Within scalar-relativistic r2SCAN, the iron–tin neutral-atom pair in isolation (lowest electronic state found, classical scattering by the repulsive part of the potential, by centre-of-mass energy) (remark: not checked against measurements) is found to have a cross section for momentum transfer at an energy of 100 eV of 4.42 Å², a cross section for momentum transfer at an energy of 300 eV of 2.75 Å², a cross section for momentum transfer at an energy of 1000 eV of 1.46 Å² and a cross section for momentum transfer at an energy of 3000 eV of 0.779 Å².
The Mg_Si defect in α-quartz silicon dioxide (P3221) (net spin 0 μB at charge 0 and 1 μB at charge -1) was studied in HSE06 (remark: it has rearranged away from the named sites; a lower electronic state was found; one vibration describes it poorly; such values missed their lab check), where its mean number of phonons emitted (Huang–Rhys factor) on relaxing in charge state 0 from the charge -1 geometry equals 42, its effective phonon energy ħΩ in charge state 0, along the 0/-1 configuration coordinate equals 46 meV, its mean number of phonons emitted (Huang–Rhys factor) on relaxing in charge state -1 from the charge 0 geometry equals 180 and its effective phonon energy ħΩ in charge state -1, along the 0/-1 configuration coordinate equals 30 meV.
the gas-phase dissociative ionization e⁻ + HfCp2Cl → HfCpCl + Cp⁺ + 2 e⁻ was studied in ωB97M-V//ωB97X-D3(BJ) (remark: not checked against measurements; a ground state's spin is unsure; spin-contaminated), where its 0 K thermochemical threshold energy equals 12.84 eV.
The Mo_Cd defect in cadmoselite (cadmium selenide) was studied in DD-RSH-CAM, where its luminescence band width at room temperature for capture of an electron by the defect with charge +2 equals 0.39 eV.
The etch step (*Br)2(*O)2HfBr2 → the surface without it + HfBr4(g) (HfBr4 leaving; once the site has reacted with 4 HBr) on clean amorphous HfO2 surface (1.19 nm² cell) was studied in r2SCAN+rVV10 (remark: not checked against measurements; it's only for a move to another site; one patch of a glass that a learned potential made), where its energy of reaction to the adsorbed products, desorption energy not included equals 0.36 eV.
the fragmentation of gaseous Al(SH) into Al⁻ and SH upon electron attachment was studied in CCSD(T)//ωB97X-D3(BJ) (remark: not checked against measurements), where its 0 K thermochemical threshold energy equals 3.46 eV.
substitutional Cl on the O site in amorphous Ga-Zn-O (Ga:Zn = 1:1) (charge +1, as a chloride ion, with Cl bonded to Ga at 2.26 Å, Zn at 2.33 Å) was studied in r2SCAN (remark: a learned potential made the glass), where its highest harmonic vibrational frequency of the defect atoms (host fixed) equals 316 1/cm and its Bader charge on that Cl atom equals -0.65 e.
The B_O defect in rock-salt magnesia (charge +3, B relaxed off the site, like an interstitial beside a vacancy, no free-carrier scattering, 1e20 defects/cm³) was studied in HSE06 (partly with r2SCAN force constants) + T-matrix and Boltzmann transport (remark: the same calculation in r2SCAN missed its lab check on dopants that give free carriers; the defect's scattering is probably a little low), where its κph at T = 200 K equals 49.5 W m⁻¹ K⁻¹, its κph at T = 400 K equals 27.8 W m⁻¹ K⁻¹ and its κph at T = 600 K equals 19.3 W m⁻¹ K⁻¹.
A Ga atom (neighbours O at 1.78, 1.88, 1.91 and 1.94 Å; nearest metal Ga at 2.79 Å; 1.91 Å from the defect) at an O vacancy (charge +1; the missing O was bonded to 3 Ga; nearest metals Ga at 1.8 Å, Ga at 1.8 Å, Ga at 1.9 Å, Ga at 3.4 Å and Ga at 3.5 Å) in Ga2O3 in the amorphous state was studied in HSE06 on r2SCAN geometries (remark: a learned potential made the glass; this form is never the stable one in HSE06), where its integrated s spin density within the atom's PAW sphere equals 0.001 electrons, its l = 1 projected spin population in the atom's PAW augmentation sphere equals 0.006 electrons and its l = 2 spin population in the atom's PAW augmentation sphere equals 0.008 electrons.
Within HSE06 on r2SCAN geometries, an O atom (bonded to 3 In; 3.45 Å from the defect) at an O vacancy holding one H (charge +1; as H on metal; the missing O was bonded to 4 In; nearest metals In at 2.0 Å, In at 2.2 Å, In at 2.8 Å, In at 3.0 Å and In at 3.6 Å) in amorphous In-Zn oxide (In:Zn = 5:1) (remark: such values missed their lab check; a learned potential made the glass) is found to have a ¹⁷O NMR quadrupolar coupling parameter C_Q of 3.89 MHz.
Within PBE0-D3(BJ)/SMD//B3LYP-D4 with no outer waters, the aqueous conversion of [Nb(C4H4O6)(OH)3(H2O)] (distorted octahedral, singlet, ligand bound by 1 alcohol O and 1 carboxyl O, protonated at alcohol O and carboxyl O) to [NbO(C4H4O6)(OH)(H2O)2] (octahedral, singlet, ligand bound by 1 alcohol O and 1 carboxyl O, protonated at alcohol O and carboxyl O) (balanced by liquid water; ligand, in any protonation state: L-tartrate) (remark: not checked against measurements) is found to have a standard-state Gibbs free energy change (25 °C) of 10.7 kJ/mol.
Within HSE06 on r2SCAN geometries, a Ga atom (bonded to 4 O; 2.30 Å from the defect) at interstitial H (charge +1; as a hydroxyl; nearest metals Ga at 2.3 Å, In at 2.6 Å, In at 2.8 Å, In at 3.0 Å and In at 3.0 Å) in amorphous In-Ga oxide (In:Ga = 3:1) (remark: such values missed their lab check; a learned potential made the glass) is found to have a C_Q(⁷¹Ga) of 27.2 MHz.
the cyclo[CCCCHCH(O)CH] surface species on molybdenum (110) was studied in r2SCAN+rVV10//rev-vdW-DF2 (remark: the same calculation in rev-vdW-DF2 missed its lab check; some starts fell apart, so it may be short-lived), where its formation energy taking H2O(g), CH4(g) and H2(g) as reference states equals 6.51 eV.
Within BEEF-vdW on rev-vdW-DF2 geometries, an ordered monolayer of the carboxylic acid C13H10O2 (R-COOH → RCOO* + H*, R = biphenyl-4-yl, H* on a surface anion) on bare anatase TiO2(101) (3.45 molecules per nm², 2 per cell) (remark: this kind of calculation missed its lab check; such changes were mostly too negative; protons moved, so the layer isn't quite the equation's product) is found to have a work function shift relative to the uncoated surface, from the vacuum potential step in the absence of band bending of -1.76 eV.
The Mg_Pb defect in tetragonal lead titanium oxide (P4mm) was studied in r2SCAN with HSE06 band edges, where its only stable charge state equals 0.00 e.
The band of the bend of GeH bonded to Ge and two Si (4 modes per cell) on Si0.5Ge0.5(100), with OH on each dimer's Si and H on its Ge, on alternate sides of the row (1.2 nm² cell) was studied in r2SCAN+rVV10 (remark: one random arrangement of the alloy), where its minimum harmonic wavenumber among the band's modes equals 547 1/cm and its harmonic wave number of the uppermost mode in the band equals 568 1/cm.
the aqueous conversion of [CuF2(H2O)4] (octahedral, doublet) to [CuF2(H2O)3] (square pyramidal, doublet) (balanced by liquid water) was studied in ωB97M-V/SMD//B3LYP-D4 with no outer waters (remark: not checked against measurements), where its standard-state Gibbs free energy change (25 °C) equals -4.4 kJ/mol.
Ti-doped polar orthorhombic Hf0.5Zr0.5O2 (Pca2₁) with Ti on 6.25% of cation sites ((001) film at -1% biaxial strain, one quasi-random Hf15Zr15Ti2O64 cell, single domain, axis 1 the long one and 3 along the polarization as counted from fluorite) was studied in LDA (remark: not checked against measurements), where its effective d33 of a film clamped by its substrate, along the film normal equals -3.32 pm/V.
Within r2SCAN+rVV10, an M-phase (P21/c) ZrO2 (001) film with 6 layers of metal ions and vacuum on both sides (at -3% biaxial strain, bare) (remark: not checked against measurements) is found to have an interlayer separation Δz between cation planes 1 and 2 (plane 1 at the surface, two-face average) of 2.718 Å, an interlayer separation Δz between cation planes 2 and 3 (plane 1 at the surface, two-face average) of 2.710 Å and an interlayer separation Δz between cation planes 3 and 4 (plane 1 at the surface, two-face average) of 2.705 Å.
Within LC-ωPBE-D3(BJ)/SMD//B3LYP-D4 with no outer waters and a literature proton hydration energy, the acid dissociation [MoO2(C2O4)(H2O)2] ⇌ [MoO2(C2O4)(OH)(H2O)]⁻ + H⁺ in water (ligand, in any protonation state: oxalate) (remark: the same calculation in ωB97M-V/SMD missed its lab check; the method's mean absolute error on like measurements is 4.1 log units) is found to have an acid ionization constant (pK_a) at 25 °C of -5.9.
Within rev-vdW-DF2//r2SCAN+rVV10, TiCl4 adsorbed on a full inhibitor layer of acetylacetone (enol) (bound by Hacac → C5H7O2* + ½ H2; 2.5 per nm²) on Ru(0001) (clean surface) (1.57 nm² cell) (remark: not checked against measurements) is found to have an adsorption energy for molecular (undissociated) adsorption, negative if favourable of -0.66 eV.
Within HSE06, a Si vacancy near the SiO2/Si(110) interface (6.7 Å into the Si from interface 1, at a site bonded to 4 Si) (remark: one site in one model; this method missed its lab check) is found to have an isotropic Si-29 hyperfine coupling constant of the atom with the largest spin density, charge state -1 of -350.5 MHz.
Within CCSD(T)//ωB97X-D3(BJ), the gas-phase dissociative ionization e⁻ + 1,4-C6H4F2 → C6H3F2 (SMILES Fc1[c]cc(F)cc1) + H⁺ + 2 e⁻ (parent molecule: 1,4-difluorobenzene) is found to have a 0 K thermochemical threshold energy of 18.53 eV.
Within r2SCAN on r2SCAN+rVV10 geometries, the adsorbed product of the step O-H* + In(acac)3 → O-In(acac)2* + Hacac on am-InGaZnO4 with a surface OH concentration of 6.9 per nm² (coverage 0.86 per nm²) (remark: one small patch, and a learned potential made the glass; the surface is metastable, as it has a lower form; the product may have lower forms) is found to have a change in the vacuum energy level from the adsorbate-free to the adsorbate-covered surface of -0.24 eV.